First-principles data

At the SOGGA level, MnFeCoPd (#99) shows an electronic density of states near the Fermi level (within about 0.4 eV) of 1.251 states/eV per atom, a spin polarization ratio near the Fermi energy of 11.53 % and a maximum local spin moment of 2.694 μ_B. At the r2SCAN meta-GGA level, TaTiCo3Ru3 (#6) shows an E_form of -0.08 eV atom⁻¹. According to r2SCAN meta-GGA, In4Al3N7 (#44) has a volume of 13.2 Å3/atom. At the EAM (force field) level, the D024 ZrPt3(0001) surface (#194) (16.2 Å thick film) shows a surface formation energy of 1.77 J m⁻². According to GGA-PBEsol, neutral v_N in BaBe2N2 (#140) (30-atom supercell, elemental reference states) has a ΔEf of 4.11 eV. According to r2SCAN meta-GGA, LaYAgCu (#216) has an electronic density of states near the Fermi level (within about 0.4 eV) of 0.800 states/eV per atom. At the HISS+SOC level, the (11-20) surface of BaGaGeH (P3m1) (8.6 Å film) shows a conduction band minimum below the vacuum level of 2.90 eV. According to r²SCAN+SOC, the (100) surface of Zr2ZnIn (I4/mmm) (8.7 Å film) has a work function φ of 3.85 eV. At the SCAN level, a neutral As vacancy in Bi3AsS3 (P21/m) (28-atom cell, from the pure elements) (remark: doubtful: it includes the strain energy of another functional's geometry) shows a ΔEf of 1.35 eV. At the PET-OMat-S (machine-learned potential) level, Ti substituting for Zr (9-fold site) in Zr2Ni2Si3 (P21/m) (1 in 8) shows an energy of substitution of 0.95 eV. At the MACE-MPA-0 (machine-learned potential) level, LiSr4Ta3O12 (#229) shows an aggregate compressional wave velocity VP of 5.831 km s⁻¹, a transverse elastic wave velocity in the polycrystal of 3.376 km s⁻¹ and a Debye characteristic temperature from elastic data of 469.4 K. According to PET-OMat-S (machine-learned potential), neutral v_Ge (site 5 of 5) in ordered Sn0.25Ge0.75 (#5) (36-atom cell, Sn-rich growth conditions) has a ΔEf of 1.76 eV. At the GGA-PBEsol level, SrIr2B2 (Fddd) shows an electronic density of states near the Fermi level (within about 0.4 eV) of 0.193 states/eV per atom. According to r²SCAN+rVV10, the Ta2NiGe(100) surface (#11) (9.6 Å thick film) has an electronic density of states near the Fermi level (within about 0.2 eV) of 0.731 states/eV per atom. According to SOGGA, P_Se (next to 2 Ta and 1 W) in TaWS3Se (#1) (site fraction 1/4) (remark: doubtful: it includes the strain energy of another functional's geometry) has an energy of substitution of 1.59 eV. According to N12-SX, an atomically thin sheet of YHSe2 (#11) (1 ML) has a calculated smallest direct gap of 3.230 eV.